Computed values

Compound & Space group & Case & Theory & Result \\
\hline
CrFeV2 & Fm-3m, No. 225 & +3% shear deformation between [110] and [001] & BEEF-vdW & DOS within ~0.2 eV of E_F 0.520 states/eV per atom; average Fermi velocity 2.587 10⁵ m/s; strain-induced change in total energy 2.657 meV per atom; shearing stress (τ) 2.396 GPa \\
CrMnPt6 & P4/mmm, No. 123 & - & r²SCAN & lattice constant a 3.909 Å; c 7.800 Å; density 17.80 g/cc; mean nearest-neighbour distance 2.754 Å; d_min(Pt–first shell) 2.751 Å; longest Pt bond length in the first coordination shell 2.771 Å \\
B4GaP2Sb3 & R3m, No. 160 & - & vdW-DF2 & DOS within ~0.2 eV of E_F 0.211 states/eV per atom \\
Ge2Hf2O10Ti & R3m, No. 160 & - & r²SCAN & formation enthalpy -2.57 eV/atom \\